Simulation summary

We ran r2SCAN+rVV10 on Pt2NiTe2(001) surface (C2/c) (nonmagnetic calculation) and found that its work function is 4.75 eV.
We ran r2SCAN+rVV10 on ZrBa2O3(001) surface (Immm) and found that its work function is 2.10 eV.
When PtIr2La6(0001) surface (P-31m) is calculated with GGA-PBEsol, the work function is 3.21 eV.
We ran r²SCAN on MoW(111) surface (Fd-3m) and found that its work function is 4.11 eV.
When Be2PtTa2(111) surface (P4/mbm) is calculated with r²SCAN, the work function is 4.40 eV.
We ran r2SCAN+U on spinel cobalt chromite(100) surface (Fd-3m) and found that its work function is 4.27 eV.
When RhNbGe(012) surface (Pnma) is calculated with r2SCAN+rVV10, the work function is 4.42 eV.
When In2PdLa(130) surface (Cmcm) is calculated with r²SCAN, the work function is 3.52 eV.